DFT results

compound & case & functional & remark & activation free energy at 25 °C (largest rise from the reactants or any earlier minimum) [kJ/mol] & log₁₀(k$_{TST}$/s⁻¹) per bond (25 °C, [etchant] = 1 M) \\
\hline
aqueous Al–As oxidation reaction between H$_2$O$_2$ and the Al(OH)$_2$(H$_2$O)–AsH$_2$ molecular cluster model of AlAs & 3 further explicit waters, etchant at 1 mol/L, multistep oxidation & ωB97M-V/C-PCM//B3LYP-D4 & this method missed its lab check; the metal has fewer neighbors than in many solids, so may react far more easily than its film; the metal may hold too few waters; ωB97M-V's barriers on metals are below measured ones & 61.8 & 2.0 \\